We ran r2SCAN+rVV10 on Sb2TeS2 in R-3m, rhombohedral and found that its density of states effective mass for electrons is 0.66 mₑ, its N_c at room temperature is 1.3e+19 per cm³, its energy offset of the second conduction band from the first is 0.57 eV, its hole mass is 0.53 mₑ, its m_h* (DOS) is 2.0 mₑ and its valence band effective density of states N_v at room temperature is 6.9e+19 per cm³. When Cu6TaNbSe8 in F-43m is calculated with DFT-r2SCAN, the compression modulus is 38 GPa. When Al4PtGe in P4/mmm, tetragonal is calculated with DFT-r2SCAN, the formation enthalpy is -0.51 eV/atom. When Ir6YSi4 in P-6m2, hexagonal is calculated with DFT-r2SCAN, the EFG V_zz (Y) is -5.61 ×10²¹ V/m² and the η_Q(Y) is 0.00. We ran r2SCAN+rVV10 on UAg2Y2Se6 in P-1, triclinic and found that its shortest Ag–Se bond length is 2.63 angstrom, its shortest U–Se bond length is 2.84 angstrom and its shortest Y–Se bond length is 2.84 angstrom. We ran DFT-r2SCAN on CaZrAs in P4/nmm and found that its EFG V_zz (Ca) is -2.18 ×10²¹ V/m², its η_Q(Ca) is 0.00, its modulus of the calcium nuclear quadrupole coupling e²Qq/h is 2.15 MHz, its max. NQR freq. (Ca) is 0.461 MHz, its EFG V_zz (Zr) is 2.58 ×10²¹ V/m² and its η_Q(Zr) is 0.00. We ran DFT-r2SCAN on D03 AlV3 and found that its calculated minimum direct energy gap is 0.39 eV. When LaBaSi4N7 in P63mc, hexagonal is calculated with DFT-r2SCAN, the second-order elastic constant C11 is 264 GPa, the second-order elastic constant C12 is 120 GPa, the second-order elastic constant C13 is 105 GPa, the second-order elastic constant C33 is 300 GPa and the second-order elastic constant C44 is 92.0 GPa. We ran DFT-r2SCAN on YbCu4Cd in F-43m and found that its unscreened free-carrier plasma energy ħω_p is 4.14 eV, its lowest plasmon frequency is 9.00 eV, its −ε_1/ε_2 at 633 nm is 0.23, its solar absorptivity of the opaque material is 35 %, its fraction of daylight transmitted by a 10-nm-thick film is 26 % and its average imaginary part of the interband relative permittivity (800–2500 nm) is 40. When SnCu2Ca6 in Immm, orthorhombic is calculated with DFT-r2SCAN, the DOS at the Fermi level is 0.50 per eV per atom. When Ga2Co3V2 in R-3m, rhombohedral is calculated with DFT-r2SCAN, the volume is 12.8 Å3/atom. When Fe2V3Sb(PO4)6 in P1 is calculated with r2SCAN+U, the ratio of bulk to shear moduli (K/G) is 2.50, the longitudinal wave velocity is 7.80 km s⁻¹, the v_t is 3.98 km s⁻¹, the mean sound speed is 4.46 km s⁻¹, the Debye temperature is 575 K and the minimum lattice thermal conductivity is 1.6 W/(m·K). We ran r2SCAN+rVV10 on Y6SiTe5 in C2/m, monoclinic and found that its second-order elastic constant C46 is 19.1 GPa. When Zn2La3Ge4 in C2/m, monoclinic is calculated with DFT-r2SCAN, the volume is 22.9 Å3/atom. We ran r2SCAN+rVV10 on C17H14CuN5S in P-1, triclinic and found that its shortest C–H bond length is 1.08 angstrom, its shortest C–N bond length is 1.18 angstrom, its shortest C–S bond length is 1.64 angstrom and its shortest Cu–N bond length is 1.91 angstrom. When K2S5 in P212121, orthorhombic is calculated with r2SCAN+rVV10, the energy offset between the first and second valence bands is 0.00 eV.